First-principles data

r2SCAN meta-GGA run on ThCr2Si2-type Co2Se2Tl finished: mean Bader atomic volume of thallium = 28.4 Å3, mean Bader atomic volume of cobalt = 12.5 Å3, mean Bader atomic volume of selenium = 25.7 Å3
r2SCAN meta-GGA run on orthorhombic magnesium platinum germanide (MgPtGe) (space group Pnma, no. 62) finished: mean Bader atomic volume of magnesium = 6.0 Å3, mean Bader atomic volume of platinum = 27.8 Å3, mean Bader atomic volume of germanium = 17.3 Å3
r2SCAN meta-GGA run on monoclinic scandium platinum silicide (Sc3Pt7Si4) (space group C2/m, no. 12) finished: mean Bader atomic volume of scandium = 10.5 Å3, mean Bader atomic volume of platinum = 21.1 Å3, mean Bader atomic volume of silicon = 10.8 Å3
r2SCAN+rVV10 run on triclinic C7H12Li2O11S (space group P-1, no. 2) finished: mean Bader atomic volume of lithium = 3.0 Å3, mean Bader atomic volume of hydrogen = 2.5 Å3, mean Bader atomic volume of carbon = 8.7 Å3, mean Bader atomic volume of oxygen = 16.7 Å3, mean Bader atomic volume of sulfur = 5.1 Å3
r2SCAN meta-GGA run on tetragonal barium copper indium germanide (Ba2Cu3InGe4) (space group P-4m2, no. 115) finished: mean Bader atomic volume of barium = 24.8 Å3, mean Bader atomic volume of copper = 16.7 Å3, mean Bader atomic volume of indium = 21.6 Å3, mean Bader atomic volume of germanium = 22.8 Å3
r2SCAN meta-GGA run on tetragonal Ca-Rh-Au compound Ca2RhAu (space group P4/mmm, no. 123) finished: mean Bader atomic volume of calcium = 13.1 Å3, mean Bader atomic volume of rhodium = 29.6 Å3, mean Bader atomic volume of gold = 30.1 Å3
r2SCAN+U+rVV10 run on triclinic VO(SeO3)·H2O (space group P-1, no. 2) finished: mean Bader atomic volume of vanadium = 7.3 Å3, mean Bader atomic volume of hydrogen = 1.9 Å3, mean Bader atomic volume of selenium = 14.5 Å3, mean Bader atomic volume of oxygen = 14.1 Å3
r2SCAN+rVV10 run on tetragonal calcium magnesium selenide (Ca3MgSe4) (space group P4/mmm, no. 123) finished: mean Bader atomic volume of calcium = 13.4 Å3, mean Bader atomic volume of magnesium = 6.8 Å3, mean Bader atomic volume of selenium = 37.3 Å3
r2SCAN meta-GGA run on monoclinic Ni-Cu-Zn compound Ni2Cu8Zn (space group C2/m, no. 12) finished: mean Bader atomic volume of nickel = 11.6 Å3, mean Bader atomic volume of copper = 11.3 Å3, mean Bader atomic volume of zinc = 11.1 Å3
r2SCAN+rVV10 run on cubic Ca4P2Te (space group Fd-3m, no. 227) finished: mean Bader atomic volume of calcium = 16.4 Å3, mean Bader atomic volume of phosphorus = 47.9 Å3, mean Bader atomic volume of tellurium = 70.4 Å3
r2SCAN meta-GGA run on orthorhombic Y-Au-Al compound Y2Au4Al3 (space group Cmce, no. 64) finished: mean Bader atomic volume of yttrium = 15.4 Å3, mean Bader atomic volume of gold = 28.9 Å3, mean Bader atomic volume of aluminum = 8.7 Å3
r2SCAN+U run on monoclinic potassium lanthanum plutonium oxide (K2LaPu3O12) (space group C2/m, no. 12) finished: mean Bader atomic volume of potassium = 22.1 Å3, mean Bader atomic volume of lanthanum = 18.4 Å3, mean Bader atomic volume of plutonium = 14.1 Å3, mean Bader atomic volume of oxygen = 16.0 Å3
r2SCAN meta-GGA run on tetragonal Sc-Zr-Pt compound Sc2ZrPt9 (space group P4/mmm, no. 123) finished: mean Bader atomic volume of scandium = 9.2 Å3, mean Bader atomic volume of zirconium = 11.3 Å3, mean Bader atomic volume of platinum = 17.9 Å3
r2SCAN meta-GGA run on monoclinic B4O12Sb2Sr (space group C2/c, no. 15) finished: mean Bader atomic volume of strontium = 19.0 Å3, mean Bader atomic volume of antimony = 8.7 Å3, mean Bader atomic volume of boron = 1.5 Å3, mean Bader atomic volume of oxygen = 14.8 Å3
r2SCAN meta-GGA run on tetragonal barium platinum zinc silicide (Ba2Pt3ZnSi4) (space group P-4m2, no. 115) finished: mean Bader atomic volume of barium = 22.8 Å3, mean Bader atomic volume of platinum = 24.7 Å3, mean Bader atomic volume of zinc = 15.1 Å3, mean Bader atomic volume of silicon = 15.7 Å3
r2SCAN+rVV10 run on monoclinic AgAsBaS3 (space group C2/m, no. 12) finished: mean Bader atomic volume of silver = 20.8 Å3, mean Bader atomic volume of barium = 26.9 Å3, mean Bader atomic volume of arsenic = 20.2 Å3, mean Bader atomic volume of sulfur = 27.1 Å3
r2SCAN meta-GGA run on tetragonal Hf-Pt-Zn compound Hf2Pt9Zn (space group P4/mmm, no. 123) finished: mean Bader atomic volume of hafnium = 11.2 Å3, mean Bader atomic volume of platinum = 17.2 Å3, mean Bader atomic volume of zinc = 10.2 Å3
r2SCAN meta-GGA run on hexagonal Li-Pt compound LiPt (space group P-6m2, no. 187) finished: mean Bader atomic volume of lithium = 3.2 Å3, mean Bader atomic volume of platinum = 24.0 Å3
r2SCAN meta-GGA run on tetragonal Sc-Pt-Al compound ScPt5Al2 (space group I4/mmm, no. 139) finished: mean Bader atomic volume of scandium = 9.5 Å3, mean Bader atomic volume of platinum = 20.4 Å3, mean Bader atomic volume of aluminum = 4.4 Å3
r2SCAN meta-GGA run on tetragonal Zr-Ru-Al compound ZrRuAl5 (space group P4/mmm, no. 123) finished: mean Bader atomic volume of zirconium = 16.1 Å3, mean Bader atomic volume of ruthenium = 36.9 Å3, mean Bader atomic volume of aluminum = 13.1 Å3
r2SCAN meta-GGA run on orthorhombic Hf-Ga compound HfGa2 (space group Cmmm, no. 65) finished: mean Bader atomic volume of hafnium = 15.2 Å3, mean Bader atomic volume of gallium = 18.2 Å3
r2SCAN meta-GGA run on tetragonal Ba-Zn-Ga-Al compound Ba2ZnGa4Al3 (space group P-4m2, no. 115) finished: mean Bader atomic volume of barium = 26.2 Å3, mean Bader atomic volume of zinc = 19.3 Å3, mean Bader atomic volume of gallium = 26.5 Å3, mean Bader atomic volume of aluminum = 15.8 Å3
r2SCAN meta-GGA run on Ni2RhSe4 (space group Imma) finished: mean Bader atomic volume of nickel = 12.5 Å3, mean Bader atomic volume of rhodium = 15.0 Å3, mean Bader atomic volume of selenium = 21.9 Å3
r2SCAN meta-GGA run on trigonal rubidium sodium zinc fluoride (Rb3NaZn2F9) (space group P-3m1, no. 164) finished: mean Bader atomic volume of rubidium = 22.5 Å3, mean Bader atomic volume of sodium = 7.6 Å3, mean Bader atomic volume of zinc = 7.9 Å3, mean Bader atomic volume of fluorine = 13.9 Å3
r2SCAN meta-GGA run on Ba2Pd2In (space group C2/c) finished: mean Bader atomic volume of barium = 28.2 Å3, mean Bader atomic volume of palladium = 27.6 Å3, mean Bader atomic volume of indium = 29.8 Å3
r2SCAN+rVV10 run on monoclinic La6S2SbSe3 (space group C2/m, no. 12) finished: mean Bader atomic volume of lanthanum = 23.5 Å3, mean Bader atomic volume of antimony = 39.7 Å3, mean Bader atomic volume of selenium = 33.3 Å3, mean Bader atomic volume of sulfur = 29.3 Å3
r2SCAN+U+rVV10 run on KNaCoBr4 (space group P21/m) finished: mean Bader atomic volume of potassium = 22.0 Å3, mean Bader atomic volume of sodium = 10.4 Å3, mean Bader atomic volume of cobalt = 13.5 Å3, mean Bader atomic volume of bromine = 40.8 Å3
r2SCAN meta-GGA run on tetragonal BaFNb4O5 (space group P4/mmm, no. 123) finished: mean Bader atomic volume of barium = 22.7 Å3, mean Bader atomic volume of niobium = 12.7 Å3, mean Bader atomic volume of oxygen = 12.2 Å3, mean Bader atomic volume of fluorine = 11.9 Å3
r2SCAN meta-GGA run on trigonal AlBaGeH (space group P3m1, no. 156) finished: mean Bader atomic volume of barium = 27.0 Å3, mean Bader atomic volume of aluminum = 9.7 Å3, mean Bader atomic volume of germanium = 39.3 Å3, mean Bader atomic volume of hydrogen = 10.1 Å3
r2SCAN meta-GGA run on orthorhombic rubidium zinc fluoride (Rb2Zn2F7) (space group Cmmm, no. 65) finished: mean Bader atomic volume of rubidium = 25.9 Å3, mean Bader atomic volume of zinc = 9.3 Å3, mean Bader atomic volume of fluorine = 15.5 Å3
r2SCAN meta-GGA run on monoclinic thallium neptunium oxide (TlNpO4) (space group C2/c, no. 15) finished: mean Bader atomic volume of thallium = 28.1 Å3, mean Bader atomic volume of neptunium = 13.7 Å3, mean Bader atomic volume of oxygen = 15.1 Å3
r2SCAN meta-GGA run on Ba2Mg3In2 (space group C2/m) finished: mean Bader atomic volume of barium = 33.2 Å3, mean Bader atomic volume of magnesium = 18.2 Å3, mean Bader atomic volume of indium = 54.2 Å3